Simulation summary

## surface reaction SiHN(C(CH₃)(NCH₃))(CH₃)(ads) → Me-amd(ads) + SiH(ads) on Ru(101̄1), Me-amd: N,N'-dimethylacetamidinate
r2SCAN+rVV10//rev-vdW-DF2 results
remark: not checked against measurements
reaction energy (each species adsorbed separately): -0.63 eV

## CH₃N* → CH₃* + N* on Mo(110)
r2SCAN+rVV10//rev-vdW-DF2 results
remark: not checked against measurements
reaction energy (each species adsorbed separately): -0.64 eV